Computed values

When neutral interstitial N in TiNbZn2 (P4/mmm) (32-atom supercell, elemental reference states) is calculated with LDA (remark: doubtful: it includes the strain energy of another functional's geometry), the formation energy is -3.04 eV. When the neutral Y vacancy (site 2 of 3) in La3Y5S8 (R-3m) (32-atom supercell, elemental reference states) is calculated with r2SCAN+SOC (remark: doubtful: it includes the strain energy of another functional's geometry), the formation energy is 1.14 eV. We ran GGA-PBEsol on the neutral Ni vacancy (9-fold site) in HfNiAl (P-62m) (27-atom supercell, elemental reference states) and found that its formation energy is 2.56 eV. When neutral interstitial He in TaPd5Al (P4/mmm) (28-atom supercell, elemental reference states) is calculated with r²SCAN, the formation energy is 2.09 eV. When neutral interstitial Ar in Sc8CS4 (R-3m) (26-atom supercell, elemental reference states) is calculated with BEEF-vdW (remark: doubtful: it includes the strain energy of another functional's geometry), the formation energy is 4.29 eV. When a neutral Ga-on-Sb antisite (next to 3 Al and 1 Ga) in GaAl2Sb3 (P2) (24-atom cell, from the pure elements) is calculated with PET-OMat-S (machine-learned potential), the formation energy is 1.55 eV. We ran r2SCAN+SOC on neutral interstitial C in Ir3Pt (I4/mmm) (platinum-rich, 32 atoms/cell) and found that its formation energy is 2.28 eV. When a neutral Sn-on-Ge antisite in ordered RuGe0.5Sn0.5 (P4/mmm) (32-atom supercell, elemental reference states) is calculated with HSE (remark: doubtful: it includes the strain energy of another functional's geometry), the formation energy is 0.43 eV.